Calculated properties

crystal  space group  functional  remark  relative total energy (Pbcn phase taken as zero) [meV per atom]
C1 Se2  Pa-3  DFT-HSE06  doubtful: it includes the strain energy of another functional's geometry  -6.49
anatase TiO2  I41/amd  PBEsol+U  doubtful: it includes the strain energy of another functional's geometry  -8.92